Calculated properties

* Rb3CuO3 (P63/m, no. 176): r2SCAN V/N 22.6 Å³ per atom
* HfGeTe (P4/nmm, no. 129): r2SCAN+rVV10 crystal density 9.90 g/cm^3, formation energy with respect to competing phases 18 meV per atom, cohesive energy per atom 5.19 eV/atom, total DOS at the Fermi energy 0.12 per eV per atom [lab value: density 9.88 g/cm³ (tetragonal, X-ray density)]
* AgCoF3 (P21/m, no. 11), start: HSE06: spin-polarised G0W0 from HSE06 onset of empty d states above E_C in HSE06-based G0W0 2.56 eV
* Y2ThO4F2 (P-3m1, no. 164): HSE06 calculated E_gap 6.43 eV
* NiMnO3 (P-31c, no. 163), transition: Néel: r2SCAN+U fit to orders Néel temperature in the mean-field approximation from a fit to the energies of magnetic configurations 283 K, Curie-Weiss temperature from energy mapping -134 K, spin-wave bandwidth (total-energy mapping method) 78 meV, magnon velocity from energy mapping 13.5 km s⁻¹
* Rb2KCoF6 (Fm-3m, no. 225): DD-r2SCANH with spin-orbit coupling minimum direct energy gap less the fundamental gap with the dielectric-dependent hybrid DD-r²SCANH 0.00 eV
* WOF4 (P-1, no. 2): r2SCAN+D4 lattice energy 76.0 kJ mol⁻¹
* CaFe4Au3O12 (Im-3, no. 204): r2SCAN+U magnetic moment per atom 0.00 Bohr magnetons per atom